* adsorbed Al(CH3)ClF on Al/Ru-terminated RuAl(110): rev-vdW-DF2 Al-Cl bond length within the adsorbate 2.27 Å, Al-F bond length within the adsorbate 1.82 Å